First-principles data

1. the gas-phase reaction AlCl3(thf) → AlCl3 + THF, thf: tetrahydrofuran: a collision-limit estimate on ωB97M(2)//PBE0-D3(BJ) (remark: not checked against measurements) upper bound on log10(k∞/s⁻¹) at 200 °C 1.3, upper bound on log10(k∞/s⁻¹) at 300 °C 4.2, upper bound on log10(k∞/s⁻¹) at 400 °C 6.3
2. gas-phase reaction SeCl(OSiMe3) → SeCl + OSiMe3: a collision-limit estimate on ωB97M(2)//PBE0-D3(BJ) (remark: not checked against measurements) upper bound on log10(k∞/s⁻¹) at 200 °C -13.3, upper bound on log10(k∞/s⁻¹) at 300 °C -7.7, upper bound on log10(k∞/s⁻¹) at 400 °C -3.8
3. gas-phase reaction ZnCpMe → ZnMe + Cp: a collision-limit estimate on ωB97M-V//PBE0-D3(BJ) (remark: not checked against measurements; unsure, as CCSD(T) disagrees) upper bound on log10(k∞/s⁻¹) at 200 °C -13.9, upper bound on log10(k∞/s⁻¹) at 300 °C -8.0, upper bound on log10(k∞/s⁻¹) at 400 °C -3.9
4. gas-phase reaction Al(acac)3 → Al(acac)2 + acac, acac: acetylacetonato: a collision-limit estimate on PBE0-D3(BJ) (remark: not checked against measurements) upper bound on log10(k∞/s⁻¹) at 200 °C -23.8, upper bound on log10(k∞/s⁻¹) at 300 °C -15.9, upper bound on log10(k∞/s⁻¹) at 400 °C -10.3
5. the gas-phase reaction WOF4(NHMe2) → WOF4 + HNMe2: a collision-limit estimate on PBE0-D3(BJ) (remark: not checked against measurements) upper bound on log10(k∞/s⁻¹) at 200 °C 6.2, upper bound on log10(k∞/s⁻¹) at 300 °C 8.3, upper bound on log10(k∞/s⁻¹) at 400 °C 9.8
6. the gas-phase reaction SnMe3(SMe) → SnMe3 + SMe: a collision-limit estimate on CCSD(T)//PBE0-D3(BJ) (remark: not checked against measurements) upper bound on log10(k∞/s⁻¹) at 200 °C -15.0, upper bound on log10(k∞/s⁻¹) at 300 °C -9.2, upper bound on log10(k∞/s⁻¹) at 400 °C -5.1
7. gas-phase reaction ZrCp2(NH2)2 → ZrCp2(NH2) + NH2: a collision-limit estimate on PBE0-D3(BJ) (remark: not checked against measurements) upper bound on log10(k∞/s⁻¹) at 200 °C -17.3, upper bound on log10(k∞/s⁻¹) at 300 °C -11.2, upper bound on log10(k∞/s⁻¹) at 400 °C -6.9
8. gas-phase reaction SiCl3 → SiCl2 + Cl: a collision-limit estimate on PBE0-D3(BJ) (remark: not checked against measurements) upper bound on log10(k∞/s⁻¹) at 200 °C -15.8, upper bound on log10(k∞/s⁻¹) at 300 °C -10.2, upper bound on log10(k∞/s⁻¹) at 400 °C -6.3
9. the gas-phase reaction NbF4Br → NbF4 + Br: a collision-limit estimate on ωB97M(2)//PBE0-D3(BJ) (remark: not checked against measurements) upper bound on log10(k∞/s⁻¹) at 200 °C -14.8, upper bound on log10(k∞/s⁻¹) at 300 °C -9.3, upper bound on log10(k∞/s⁻¹) at 400 °C -5.4
10. gas-phase reaction Zr(NMe2)3(OiPr) → Zr(NMe2)3 + OiPr: a collision-limit estimate on r²SCAN-D4//PBE0-D3(BJ) (remark: not checked against measurements) upper bound on log10(k∞/s⁻¹) at 200 °C -32.4, upper bound on log10(k∞/s⁻¹) at 300 °C -23.3, upper bound on log10(k∞/s⁻¹) at 400 °C -17.0
11. the gas-phase reaction GeCl2(OMe2) → GeCl2 + Me2O: a collision-limit estimate on PBE0-D3(BJ) (remark: not checked against measurements) upper bound on log10(k∞/s⁻¹) at 200 °C 10.8, upper bound on log10(k∞/s⁻¹) at 300 °C 11.9, upper bound on log10(k∞/s⁻¹) at 400 °C 12.7
12. gas-phase reaction TaCl4(NEt2) → TaCl3(NEt2) + Cl: a collision-limit estimate on ωB97M(2)//PBE0-D3(BJ) (remark: not checked against measurements) upper bound on log10(k∞/s⁻¹) at 200 °C -23.0, upper bound on log10(k∞/s⁻¹) at 300 °C -16.0, upper bound on log10(k∞/s⁻¹) at 400 °C -11.0
13. gas-phase reaction MnCp(CO)2(PMe3) → MnCp(CO)2 + PMe3: a collision-limit estimate on PBE0-D3(BJ) (remark: not checked against measurements; a ground state's spin is unsure) upper bound on log10(k∞/s⁻¹) at 200 °C -1.2, upper bound on log10(k∞/s⁻¹) at 300 °C 2.6, upper bound on log10(k∞/s⁻¹) at 400 °C 5.3
14. gas-phase reaction AsMe2(OSiMe3) → AsMe2 + OSiMe3: a collision-limit estimate on ωB97M(2)//PBE0-D3(BJ) (remark: not checked against measurements) upper bound on log10(k∞/s⁻¹) at 200 °C -22.2, upper bound on log10(k∞/s⁻¹) at 300 °C -15.0, upper bound on log10(k∞/s⁻¹) at 400 °C -10.0
15. gas-phase reaction SnH3(NEtMe) → SnH3 + NEtMe: a collision-limit estimate on ωB97M-V//PBE0-D3(BJ) (remark: not checked against measurements) upper bound on log10(k∞/s⁻¹) at 200 °C -8.5, upper bound on log10(k∞/s⁻¹) at 300 °C -3.8, upper bound on log10(k∞/s⁻¹) at 400 °C -0.5
16. gas-phase reaction Mg(Me-amd)2 → Mg(Me-amd) + Me-amd, Me-amd: N,N'-dimethylacetamidinato: a collision-limit estimate on PBE0-D3(BJ) (remark: not checked against measurements) upper bound on log10(k∞/s⁻¹) at 200 °C -25.2, upper bound on log10(k∞/s⁻¹) at 300 °C -17.3, upper bound on log10(k∞/s⁻¹) at 400 °C -11.7
17. gas-phase reaction Si(NC4H8)(OMe)3 → Si(OMe)3 + NC4H8, NC4H8: pyrrolidino: a collision-limit estimate on ωB97M-V//PBE0-D3(BJ) (remark: not checked against measurements) upper bound on log10(k∞/s⁻¹) at 200 °C -27.5, upper bound on log10(k∞/s⁻¹) at 300 °C -19.2, upper bound on log10(k∞/s⁻¹) at 400 °C -13.3
18. the gas-phase reaction Rh(iPr-amd)(cod) → Rh(iPr-amd) + cod, cod: 1,5-cyclooctadiene, iPr-amd: N,N'-diisopropylacetamidinato: a collision-limit estimate on r²SCAN-D4//PBE0-D3(BJ) (remark: not checked against measurements; the functionals disagree widely; a ground state's spin is unsure) upper bound on log10(k∞/s⁻¹) at 200 °C -21.4, upper bound on log10(k∞/s⁻¹) at 300 °C -14.0, upper bound on log10(k∞/s⁻¹) at 400 °C -8.8
19. gas-phase reaction Ta(SiH3)F4 → Ta(SiH3)F3 + F: a collision-limit estimate on ωB97M(2)//PBE0-D3(BJ) (remark: not checked against measurements) upper bound on log10(k∞/s⁻¹) at 200 °C -45.7, upper bound on log10(k∞/s⁻¹) at 300 °C -34.6, upper bound on log10(k∞/s⁻¹) at 400 °C -26.8
20. gas-phase reaction Pt(MeCp)Me3 → PtMe3 + MeCp: a collision-limit estimate on CCSD(T)//PBE0-D3(BJ) (remark: not checked against measurements) upper bound on log10(k∞/s⁻¹) at 200 °C -14.3, upper bound on log10(k∞/s⁻¹) at 300 °C -8.2, upper bound on log10(k∞/s⁻¹) at 400 °C -3.8
21. gas-phase reaction AlMeCl2(AsH3) → AlMeCl2 + AsH3: a collision-limit estimate on CCSD(T)//PBE0-D3(BJ) (remark: not checked against measurements) upper bound on log10(k∞/s⁻¹) at 200 °C 12.0, upper bound on log10(k∞/s⁻¹) at 300 °C 12.9
22. gas-phase reaction Zr(NH2)(OMe)3 → Zr(OMe)3 + NH2: a collision-limit estimate on PBE0-D3(BJ) (remark: not checked against measurements) upper bound on log10(k∞/s⁻¹) at 200 °C -25.0, upper bound on log10(k∞/s⁻¹) at 300 °C -17.4, upper bound on log10(k∞/s⁻¹) at 400 °C -12.1
23. gas-phase reaction AsFCl2 → AsCl2 + F: a collision-limit estimate on r²SCAN-D4//PBE0-D3(BJ) (remark: not checked against measurements) upper bound on log10(k∞/s⁻¹) at 200 °C -31.4, upper bound on log10(k∞/s⁻¹) at 300 °C -23.0, upper bound on log10(k∞/s⁻¹) at 400 °C -17.1
24. gas-phase reaction SiMe3(NC4H8) → SiMe2(NC4H8) + Me, NC4H8: pyrrolidino: a collision-limit estimate on r²SCAN-D4//PBE0-D3(BJ) (remark: not checked against measurements) upper bound on log10(k∞/s⁻¹) at 200 °C -19.7, upper bound on log10(k∞/s⁻¹) at 300 °C -13.1, upper bound on log10(k∞/s⁻¹) at 400 °C -8.4